formula & functional & remark & W$_{sep}$ (perfect crystal, cleaved on the boundary planes) [J/m^2] \\
\hline
(411) TB in β-Sn & DFT (r2SCAN) & not checked against measurements & 1.01 \\
symmetric [1$\bar{2}$10] tilt GB on the (30$\bar{3}$2) plane in hcp Zr & DFT (r2SCAN) & not checked against measurements & 3.48 \\
the Σ15 (5-12)[11-2] symmetric tilt grain boundary in diamond-cubic Ge & DFT (r2SCAN) & not checked against measurements & 2.32 \\